Simulation summary

hybrid DFT (HSE06) run on ordered Mg0.2Zn0.1Hg0.7S0.6Se0.4 in C2, No. 5 finished: energy of mixing ΔE_mix (reference states: MgZn4S3Se2 and MgHg4S3Se2, both in space group I-4m2) = 0.465 meV/atom